Simulation summary

Calculations on SbWAs3 (R-3c, #167) with PET-MAD-S 1.6 (machine-learned potential) yield a bulk modulus K of 90 GPa.
With r²SCAN, we obtain for PVO4 (Cmmm, #65) (+2.4% biaxial strain parallel to (001), zero out-of-plane strain) a net spin moment of 0.00 μB per atom.
Calculations on Pb3HfZr2S9 (Cmmm, #65) (constrained to the Pb3HfTi2S9 lattice) with GGA-PBEsol (remark: doubtful) yield an orientationally averaged effective hole mass (harmonic average) of 0.711 mₑ.
With PET-OMat-S+D3(BJ) (machine-learned potential), we obtain for MoSSe (P3m1) (+1% biaxial strain in the (0001) plane) an energy relative to the unstrained structure of 2.685 meV atom⁻¹ and a mean in-plane normal stress in the tension-positive convention of 2.297 GPa.
With GGA-PBE, we obtain for ordered Mg0.5Zn0.5O (P3m1, #156) (P3m1-type order, 50% pairs of dissimilar atoms) an energy relative to the P3m1 ordering with 25% unlike pairs of -4.034 meV atom⁻¹.
Calculations on AlV (P4/mmm) with DFT-LDA yield a calculated energy band gap of 0.00 eV.
Calculations on ScAl5N6 (R32, #155) with GGA-PBE (remark: without LO-TO splitting) yield a highest Γ-point phonon frequency of 734 cm^-1.
Calculations on CuAl3 (P4/mmm, #123) with GGA-PBEsol yield a polycrystalline longitudinal elastic wave velocity vl of 6.449 km/s, a polycrystalline shear wave velocity of 3.605 km/s and a Debye characteristic temperature from elastic data of 487.9 K.